Within r2SCAN+rVV10, C14H14Cl2N4O4 [P21/c] is found to have a hole mass (along b) of 6.3 m_e and a hole mass (along c) of 14 m_e. triclinic Be1 Cl3 Na1 [P-1, triclinic] was studied in r2SCAN+rVV10, where its hole mass (at 7° from [011]) equals 2.0 m_e, its hole mass (at 7° from the normal to the bc plane) equals 5.1 m_e and its hole mass (at 4° from [01−1]) equals 23 m_e.